Compound, Case, Functional, Remark, Result
bare (0001) face of beta-Si3N4, "C atom (in C8H12Pt; bonded to H and 2 C, and to N of the surface) of reacted Pt(MeCp)Me3 (split into C9H15Pt (on N and Si) and H (on N)), coverage 0.67 per nm²", r²SCAN+rVV10, "the surface is metastable, as it has a lower form; other products may be lower", d(C–H) 1.10 angstrom; lower end of the C–C bond-length range 1.51 angstrom; maximum C–C bond length 1.56 angstrom; C(adsorbate)-N(surface) bond distance 1.48 angstrom; vertical distance above the highest heavy atom of the adsorbate-free surface 1.1 angstrom
clean Cu(111), "surface Cu atom (bonded to 9 Cu, and to B of the adsorbate; level with the adsorbate-free surface's top heavy atom; one of 3 alike) beside reacted BI3 (split into BI (on Cu) and 2 × I (on Cu)), coverage 1.14 per nm²", r²SCAN on r²SCAN+rVV10 geometries, other products may be lower, Bader charge on Cu in the ground state -0.01 e; atoms-in-molecules (AIM) charge on Cu with the core vacancy present and its charge counted 0.47 e; peak-to-peak variation of the initial-state copper 2p3/2 shift among like atoms 0.10 eV
sapphire (Al2O3), "nearest-neighbor Zr_{Al}–Ga_{Al} pair, charge 0, spin 1/2, about C1 symmetry, nucleus: Al with 6 O at 1.80 to 2.00 Å, 3.25 Å from the atom with the most spin", r²SCAN on HSE06 geometries, this charge is never the stable one, quadrupole coupling constant C_Q(²⁷Al) -4.30 MHz; Voronoi atomic spin population ρ 0.005 electrons
interstitial O in amorphous In-Zn oxide (In:Zn = 1:5), "at a site where it rests at charge 0 as a peroxide ion, with O bonded to In at 2.16 Å, In at 2.21 Å, and O bonded to Zn at 1.97 Å, Zn at 2.00 Å", HISS, "a learned potential made the glass; not checked against measurements, and a related check on crystals missed; one site in one model; includes a lasting rearrangement of the glass", charge-state transition level (0/2-) under the CBM 1.32 eV
bare monoclinic-phase HfO2 (-111) substrate, "surface Hf atom (bonded to 6 O, and to F of the adsorbate; 1.4 Å below the adsorbate-free surface's top heavy atom) beside intact adsorbed XeF2, coverage 0.76 per nm²", HSE06 ΔSCF on r²SCAN+rVV10 geometries, "its lab check passed, but had no case like this; at best metastable, as a reacted form is lower; less sure for a transition metal in a compound", Hf 4f7/2 binding energy shift relative to the substrate peak 0.20 eV
the reaction AlCl3* → AlCl2* + Cl* on Al-terminated θ-CuAl2(001) precovered with 3.8 (Cp) per nm², 1.83 nm² cell, rev-vdW-DF2, "this method missed its lab check on clean surfaces' barriers; the surface itself rearranges; the layer rearranges into a higher form than its reference, and a lower one may exist; the search may have missed a lower arrangement of the layer; only an estimate, as no saddle converged", activation energy from the adsorbed reactant 1.40 eV
Cl_O defect in a-Ga-Zn-O (Ga/Zn = 1/1), -, r2SCAN meta-GGA, a learned potential made the glass; not checked against measurements; a lower hop is often missed; one hop doesn't show how mobile it is, "σ over sites of the minimum single-hop migration barrier, Cl at q = +1 0.54 eV"
the third intermediate in the aqueous cleavage of the Si-N bond of Si(NH2)(OH)2-NH2 (a cluster model of silicon nitride) by HF with HCl, "3 further explicit waters, etchant at 1 mol/L, its parts already together, associative path; at this point: adduct", B3LYP-D4/C-PCM, -, "Si–N distance to the leaving group 1.931 angstrom; new Si–F bond length 1.641 angstrom; ∠(new bond, bond to LG) 88 deg"
interstitial H in amorphous In2O3 (in cells of 150 atoms), 150-atom sample no. 3, r²SCAN + transition-state theory, "a learned potential made the glass; the activation energy is too high, to judge by measurements on In-Ga-Zn oxides", "log10 of the defect diffusivity in cm²/s, charge +1, 100 °C -17.9; log10 of the defect diffusivity in cm²/s, charge +1, 200 °C -14.7; log10 of the defect diffusivity in cm²/s, charge +1, 300 °C -12.6; log10 of the defect diffusivity in cm²/s, charge +1, 400 °C -11.1"
a-Ga-Zn-O (cation ratio Ga:Zn = 1:2), "O atom (bonded to 1 Ga and 3 Zn; 3.38 Å from the defect) at an O vacancy (charge 0; the missing O was bonded to 4 Zn; nearest metals Zn at 1.4 Å, Zn at 1.4 Å, Zn at 1.7 Å, Zn at 3.1 Å and Zn at 3.4 Å)", r2SCAN meta-GGA, "such values missed their lab check; a learned potential made the glass; the sign means little, as η is near 1", ¹⁷O quadrupolar coupling constant C_Q -1.91 MHz; quadrupolar asymmetry parameter η_Q 0.92
alpha-quartz SiO2, "nearest-neighbor Zr_{Si}–C_{O} pair, charge +1, spin 1/2, about C1 symmetry, nucleus: O with 2 Si at 1.60 to 1.62 Å, 2.88 Å from the atom with the most spin", DD-PBE0 on HSE06 geometries, "a lower, rearranged state exists", "isotropic hyperfine parameter a for ¹⁷O -7.09 MHz; axial component of the ¹⁷O hyperfine tensor, (A∥ − A_iso)/2 -3.46 MHz; electric quadrupole interaction constant eQV_zz/h of O-17 -5.25 MHz; Voronoi atomic spin population ρ 0.019 electrons"
the reaction N2* → 2 N* on Si-terminated NbSi2(10-12) precovered with 5.9 N per nm², 1.53 nm² cell, RPBE//rev-vdW-DF2, the surface itself rearranges; counts from the reactant's rearranged layer, "transition-state energy relative to the gas-phase reactant 1.47 eV; transition-state destabilisation relative to the clean surface, both energies referenced to the gas (positive = less stable) 0.47 eV"